DFT results

Cu4 La2 P3 (#119) by PBEsol -> density ρ 6.716 g/cm3, mean nearest-neighbour distance 2.482 Å, a-axis lattice constant 3.999 Å, c-axis lattice parameter 19.33 Å, average distance from the Cu site to its first coordination shell 2.403 Å
Br5 Rb2 Ti1 (#123) by r2SCAN -> density ρ 3.518 g/cm3, mean nearest-neighbour distance 2.853 Å, a-axis lattice constant 7.565 Å, c-axis lattice parameter 5.099 Å, average distance from the Br site to its first coordination shell 2.572 Å
ordered MgS0.25Se0.5Te0.25 (#21), C222 site ordering by HSE06 -> density ρ 3.198 g/cm3, mean nearest-neighbour distance 2.540 Å, a-axis lattice constant 5.985 Å, lattice parameter b 18.05 Å, c-axis lattice parameter 11.96 Å
Ga2 Hf1 Ru1 (#63) by r2SCAN -> density ρ 10.72 g/cm3, mean nearest-neighbour distance 2.569 Å, a-axis lattice constant 4.269 Å, lattice parameter b 9.716 Å, c-axis lattice parameter 6.260 Å, ⟨dNN⟩ (Ru site, 9-fold coordination) 2.674 Å
Cu5S4Te (I-4) by r2SCAN -> density ρ 5.139 g/cm3, mean nearest-neighbour distance 2.263 Å, a-axis lattice constant 8.381 Å, c-axis lattice parameter 5.277 Å, ⟨dNN⟩ (Cu site, 4-fold coordination) 2.299 Å
C1 Hg1 Ti2 (#166) by r2SCAN -> density ρ 8.665 g/cm3, mean nearest-neighbour distance 2.339 Å, a-axis lattice constant 3.115 Å, c-axis lattice parameter 21.09 Å, ⟨dNN⟩ (Hg site, 12-fold coordination) 3.053 Å
Mn1 O6 Sr2 Ta1 (#225) by r2SCAN -> density ρ 6.720 g/cm3, mean nearest-neighbour distance 2.145 Å, a-axis lattice constant 7.943 Å, ⟨dNN⟩ (Mn site, 6-fold coordination) 1.994 Å
Cu2 Mg1 S2 Se1 Si1 Te1 (#8), Cm-type order, 50% pairs of dissimilar atoms by r2SCAN -> density ρ 4.274 g/cm3, mean nearest-neighbour distance 2.306 Å, a-axis lattice constant 11.18 Å, lattice parameter b 8.019 Å, c-axis lattice parameter 7.806 Å, cell angle beta (conventional cell) 90.41 deg
gallium vanadate (GaVO4) (#63) by HSE06 -> density ρ 4.413 g/cm3, mean nearest-neighbour distance 1.741 Å, a-axis lattice constant 5.568 Å, lattice parameter b 8.238 Å, c-axis lattice parameter 6.060 Å, ⟨dNN⟩ (Ga site, 6-fold coordination) 1.993 Å
Al1 Sr6 Zn1 (#65) by r2SCAN -> density ρ 3.009 g/cm3, mean nearest-neighbour distance 3.562 Å
MgZn3S2Se2 (R3m) by PBEsol -> density ρ 4.243 g/cm3, mean nearest-neighbour distance 2.376 Å, a-axis lattice constant 3.938 Å, c-axis lattice parameter 38.68 Å, ⟨dNN⟩ (Zn site, 4-fold coordination) 2.399 Å
Cu7 Pt2 (#162) by r2SCAN -> density ρ 12.30 g/cm3, mean nearest-neighbour distance 2.535 Å, a-axis lattice constant 4.548 Å, c-axis lattice parameter 6.293 Å, ⟨dNN⟩ (Pt site, 12-fold coordination) 2.632 Å